DFT results

Se2S [C2, #5]
functional: rev-vdW-DF2
E_f: 0.03 eV/atom

Nd2BiN [P4/nmm, #129]
functional: r2SCAN+rVV10
E_f: -1.43 eV/atom

KBeAs [P6_3/mmc, #194]
functional: r²SCAN
E_f: -0.54 eV/atom

Au2TlBi [Amm2, #38]
functional: r²SCAN
E_f: -0.02 eV/atom